fcc neptunium dihydride | r2SCAN+SOC (remark: not the ground state) | DOS near EF (about ±0.2 eV) 0.757 states/eV per atom | maximum spin magnetic moment on a single atom 3.263 μ_B | maximum absolute local orbital moment 1.465 μ_B